Calculated properties

formula, symmetry, case, method, remark, indium-115 quadrupole coupling constant eQV_zz/h [MHz], ∫(ρ↑ − ρ↓) dV over the atom's Voronoi cell [electrons]
bixbyite In2O3, Ia-3, "vacancy of In, charge +1, spin 1, on the In site with 6 O at a mean 2.19 Å, about C1 symmetry, nucleus: In with 6 O at 2.11 to 2.23 Å, 2.18 Å from the atom with the most spin", r²SCAN on HSE06 geometries, "a lower, rearranged state exists; the state is in doubt", 157, -0.007